Calculated properties

formula, symmetry, case, method, remark, result
β-Ga₂O₃, C2/m, "substitutional Fe on the Ga site (Fe_Ga), charge -1, spin 2, on the Ga site with 6 O at a mean 2.00 Å, about Cs symmetry, nucleus: Ga with 6 O at 1.89 to 2.11 Å, 3.04 Å from the atom with the most spin, mean of 2 alike", DD-PBE0 on HSE06 geometries, -, quadrupole coupling eQVzz/h of ⁶⁹Ga -8.02 MHz; net spin on the atom (in its Voronoi cell) -0.001 electrons
NiF₂ (110), -, "reaction Ni(NH3)2* + 2 F* → Ni vacancy + NiF2(NH3)2(g) at a top Ni atom (originally bonded to 5 F), 1.20 nm² slab cell", RPBE//r2SCAN+rVV10, not checked against measurements; a structure isn't fully relaxed; another spin state is close in energy, desorption energy of the etch product 2.03 eV
MgO, Fm-3m, "Rh on Mg's site, charge +2, spin 1/2, about D4h symmetry, nucleus: Mg with 6 O at 2.05 to 2.15 Å, 3.03 Å from the atom with the most spin, mean of 4 alike", HSE06 hybrid DFT, the isotropic part lacks core polarization, isotropic ²⁵Mg hyperfine coupling a -1.62 MHz; axial ²⁵Mg hyperfine coupling b (A∥ = a + 2b) -0.34 MHz
"free-standing (101)-oriented anatase TiO₂ film (I41/amd, 6 cation layers thick)", -, "p(2×1), clean surfaces, 1 Hf on Ti sites per 39 Å², dopants one cation layer below the surface", PBEsol on r2SCAN+rVV10 geometries, the same calculation in r2SCAN+rVV10 missed its lab check, segregation energy from the film's middle (negative if favorable) -0.042 eV per Hf
the gas-phase ligand exchange TiH2F2 + SiH4 → TiH3F + SiH3F, -, -, PBE0-D3(BJ)//ωB97X-D3(BJ), not checked against measurements; the saddle lies below the separated products, "activation enthalpy at 298 K (from separated reactants, singlet path) 78.7 kJ/mol"
reaction SiHCl₃* → SiCl₃* + H* on Si-terminated CoSi₂(111) precovered with 3.4 acac per nm², -, "1.49 nm² cell, acac: acetylacetonate", optB88-vdW//rev-vdW-DF2, "the same calculation in rev-vdW-DF2 missed its lab check on clean surfaces' barriers; the layer rearranges into a lower form than its reference; the layer has a lower arrangement that the search missed; counts from the reactant's rearranged layer; the barrier may be too low, as DFT didn't follow the whole path; a lower path may have been missed", activation barrier from the adsorbed reactant 2.12 eV
the transition state of the gas-phase ligand exchange TaI5 + BCl3 → TaClI4 + BCl2I, -, "singlet path, step 2 of 2", ωB97X-D3(BJ), -, B-I distance (bond that the reaction forms) 2.20 Å; B-I Mayer bond order (bond that the reaction forms) 0.99
α-cristobalite SiO2(101) with 4.9 single silanols per nm², -, "reaction O-Cu(acac)* + N2H4 → O-Cu(NHNH2)* + Hacac (co-reactant's ligand exchange; following O-H* + Cu(acac)2 → O-Cu(acac)* + Hacac; the grafted Cu is bonded to one O of the surface), 1.63 nm² cell", transition-state theory on rev-vdW-DF2//r2SCAN+rVV10, r2SCAN+rVV10 missed its lab check on barriers; the products lie above the transition state, "log10 of the rate of crossing the barrier in s⁻¹ (from the gas at 1 Torr, per free site, 300 °C) 1.7; log10 of the rate of crossing the barrier in s⁻¹ (from the gas at 1 Torr, per free site, 400 °C) 1.7; log10 of the rate constant of crossing the barrier in s⁻¹ (from the adsorbed state, 100 °C) -1.9; log10 of the rate constant of crossing the barrier in s⁻¹ (from the adsorbed state, 200 °C) 1.3; log10 of the rate constant of crossing the barrier in s⁻¹ (from the adsorbed state, 300 °C) 3.3; log10 of the rate constant of crossing the barrier in s⁻¹ (from the adsorbed state, 400 °C) 4.8"